At the DFT (PBEsol) level, Zr2CoPdSi2 [#12] shows a formation energy from the elements of -0.92 eV/atom.
At the hybrid DFT (HSE06) level, MgMo5S8 [#216] shows a formation energy from the elements of -0.66 eV/atom.
According to vdW-DF3-opt1, In7Zn5 [Pmm2] (remark: doubtful: it includes the strain energy of another functional's geometry) has a formation energy from the elements of 0.11 eV/atom.
According to OFR2, Mo3GaC2 [#194] (remark: doubtful: it includes the strain energy of another functional's geometry) has a formation energy from the elements of -0.08 eV/atom.
At the MACE-MPA-0 (machine-learned potential) level, Ta2MoCo6Al3 [#123] shows a formation energy from the elements of -0.35 eV/atom.
According to PET-MAD-S 1.6 (machine-learned potential), PtSe [#166] (remark: doubtful: it includes the strain energy of another functional's geometry) has a formation energy from the elements of -0.33 eV/atom.
According to DFT (LDA), plutonium monosulphide [#194] (input structure: wurtzite (B4)) (remark: doubtful: it includes the strain energy of another functional's geometry) has a formation energy from the elements of -1.54 eV/atom. In the lab, PuS (Fm-3m) shows a formation enthalpy of -105 kcal/mol (298 K).
At the PET-OMAD-S (machine-learned potential) level, La5Ag4Zn [#123] (remark: doubtful: it relaxed to a cell whose proportions differ from the given one's by over 8%) shows a formation energy from the elements of -0.34 eV/atom.